DFT-PBEsol gives rhombohedral NaLuPo2 [R-3m, No. 166] an electron effective mass m* of 0.41 m₀.
MACE-MPA-0 (machine-learned potential) predicts that the (010) surface of MoPt5 [Cmmm] (11.8 Å film) has a γ_surf of 1.63 J m-2.
DFT-PBEsol gives Cd substituting for Ta (4-fold site) in Ta5Si3 [Fmmm] (1 in 20) a density of electronic states g(E) within roughly 0.4 eV on either side of the Fermi level of 0.383 states/eV per atom.
DFT-r2SCAN predicts that tetragonal Ti2Pt9Ge [P4/mmm, No. 123] (remark: doubtful: the average over energy may be far from the value at the Fermi level itself, and can even change the other way) has a density of electronic states g(E) within roughly 0.4 eV on either side of the Fermi level of 0.503 states/eV per atom.
DFT-r2SCAN gives Cd3PI3 [Pm] a theoretical widest band gap in the vicinity of the Fermi level of 1.822 eV and a theoretical electronic gap between occupied and empty levels of 1.822 eV.
SCAN gives tetragonal ordered YIn1.5Al1.5N4 [P-4, No. 81] a theoretical widest band gap in the vicinity of the Fermi level of 1.475 eV and a theoretical electronic gap between occupied and empty levels of 1.475 eV.
DFT-PBEsol gives a neutral N vacancy (next to 1 Al and 3 Ga) in InGa6AlN8 [F-43m] (32-atom cell) (remark: doubtful: the moment doesn't fit the electron count, so bands are partly filled on this k-mesh) a M_tot per cell of 0.776 μ_B and a max. atomic spin moment m_s of 0.099 μ_B.
DFT-PBEsol gives tetragonal GdPtSi [I41md, No. 109] a magnetization M of 2.38 Bohr magnetons per atom.